Calculated properties

crystal, symmetry, functional, remark, magnetic moment per atom [μB per atom], experiment
Ag2Se, P4/nmm, r2SCAN+rVV10, -, 0.00, -
Zn2Ga2O5, Cmc21, r2SCAN, -, 0.00, -
Rb2FeAl3, C2/m, r2SCAN, -, 0.00, -
CaIr3, R3m, r2SCAN, -, 0.00, -
Y3MoN5, P-1, r2SCAN, -, 0.00, -
Cu3Sb2, Pnma, r2SCAN+rVV10, -, 0.00, -
α-Fe2O3, R-3c, r2SCAN, -, 0.00, "saturation moment per atom 0.002 μB (α (hematite), in a saturating field, along perpendicular to [111], weak ferromagnetic moment of canted antiferromagnet)"
BiGaO2, P-1, r2SCAN+rVV10, -, 0.00, -
Th3IrO4H5, P4/mmm, r2SCAN+rVV10, the magnetic order is undecided, 0.00, -
Sn2VO3(BO3), P2_1/c, r2SCAN+rVV10, -, 0.00, -
K5Sr3Nb4Mo4O24, C2, PBEsol, -, 0.00, -
NiZrO3, Cmcm, r2SCAN+U, -, 0.00, -
Fe9O10, P-1, r2SCAN+U, -, 0.32, -
Y2MoO5, Pnma, r2SCAN, -, 0.00, -
NbMoSn2, P2/c, r2SCAN, -, 0.00, -
cubic Ca2Si, -, r2SCAN+rVV10, -, 0.00, -
MnCoPtSi, F-43m, r2SCAN, -, 1.50, -
InS, R-3m, r2SCAN+rVV10, -, 0.00, -
Mg2GeO4, Imma, r2SCAN, -, 0.00, -
NiMnS2, R3m, r2SCAN+rVV10, -, 0.03, -
Li2YMn2Zr2N6H, Cm, r2SCAN, -, 0.00, -
NaRuO3, Pnma, HSE06, -, 0.00, -
Cs2CoFe2O6, Cm, HSE06, -, 0.00, -
NiMo2N3, P-31m, r2SCAN, -, 0.09, -